r2SCAN+rVV10 gives C$_3$H$_6$Br$_2$Cu$_2$N$_6$ in P2$_1$/m an avg. Bader charge (Cu) of 0.55 e, an avg. Bader charge (C) of 1.71 e, an avg. Bader charge (N) of -1.30 e, an avg. Bader charge (H) of 0.46 e and an avg. Bader charge (Br) of -0.59 e. r2SCAN+U predicts that Li$_4$CrW$_2$SbO$_{12}$ in P1 has an avg. Bader charge (Li) of 0.90 e, an avg. Bader charge (Cr) of 1.94 e, an avg. Bader charge (W) of 3.24 e, an avg. Bader charge (Sb) of 3.15 e and an avg. Bader charge (O) of -1.27 e. r2SCAN meta-GGA gives Y6ReO12 in R-3 an avg. Bader charge (Y) of 2.24 e, an avg. Bader charge (Re) of 2.87 e and an avg. Bader charge (O) of -1.36 e. r2SCAN+rVV10 predicts that C12H12Cl3FN4O3S in P1 has an avg. Bader charge (F) of -0.68 e. r2SCAN meta-GGA gives Ba$_2$Zn$_4$In$_3$Ga in P-4m2 an avg. Bader charge (Ba) of 1.22 e, an avg. Bader charge (Zn) of -0.29 e, an avg. Bader charge (In) of -0.32 e and an avg. Bader charge (Ga) of -0.33 e. r2SCAN meta-GGA predicts that V$_4$Pt$_5$Zn in P4/mmm has an avg. Bader charge (V) of 1.14 e, an avg. Bader charge (Pt) of -1.02 e and an avg. Bader charge (Zn) of 0.55 e. r2SCAN meta-GGA predicts that Ta$_2$V$_3$Ir in P6$_3$/mmc has an avg. Bader charge (Ta) of 0.72 e, an avg. Bader charge (V) of 0.34 e and an avg. Bader charge (Ir) of -2.45 e. r2SCAN meta-GGA predicts that Ca$_4$Zn$_3$F$_{14}$ in P-62m has an avg. Bader charge (Ca) of 1.71 e, an avg. Bader charge (Zn) of 1.52 e and an avg. Bader charge (F) of -0.81 e. r2SCAN+U predicts that BaMgMoF$_7$ in P2$_1$/c has an avg. Bader charge (Ba) of 1.77 e, an avg. Bader charge (Mg) of 1.79 e, an avg. Bader charge (Mo) of 2.17 e and an avg. Bader charge (F) of -0.82 e. r2SCAN meta-GGA gives BaLa$_3$Ag$_4$ in P4/mmm an avg. Bader charge (Ba) of 1.09 e, an avg. Bader charge (La) of 1.33 e and an avg. Bader charge (Ag) of -1.27 e. r2SCAN meta-GGA gives La$_4$B$_3$C$_4$ in P2/m an avg. Bader charge (La) of 1.68 e, an avg. Bader charge (B) of 0.82 e and an avg. Bader charge (C) of -2.30 e. r2SCAN meta-GGA gives V4Ru5In in P4/mmm an avg. Bader charge (V) of 1.14 e, an avg. Bader charge (Ru) of -0.99 e and an avg. Bader charge (In) of 0.38 e. r2SCAN meta-GGA gives MgAuAs in F-43m an avg. Bader charge (Mg) of 1.65 e, an avg. Bader charge (Au) of -1.15 e and an avg. Bader charge (As) of -0.50 e. r2SCAN+rVV10 gives Fr$_2$RuBr$_6$ in Fm-3m an avg. Bader charge (Fr) of 0.86 e, an avg. Bader charge (Ru) of 1.12 e and an avg. Bader charge (Br) of -0.47 e. r2SCAN meta-GGA gives RbK(BF4)2 in R-3m, No. 166 an avg. Bader charge (Rb) of 0.94 e, an avg. Bader charge (K) of 0.92 e, an avg. Bader charge (B) of 2.52 e and an avg. Bader charge (F) of -0.86 e. r2SCAN meta-GGA gives Sr$_3$NiIn$_3$Ge$_2$ in P-62m an avg. Bader charge (Sr) of 1.32 e, an avg. Bader charge (Ni) of -0.74 e, an avg. Bader charge (In) of -0.18 e and an avg. Bader charge (Ge) of -1.34 e.